DFT results

With PBE0, we obtain for I_S in sulfur [P3₂21] (site fraction 1/27) a computed electronic gap between occupied and empty levels of 1.990 eV, a total magnetization of the cell of 1 μB and a largest atomic spin magnetic moment of 0.168 μB.
Calculations on the (100) surface of TiNiSi2 [Pmn21] (5.7 Å film) with PBE yield an E_vac − E_F of 4.4 eV.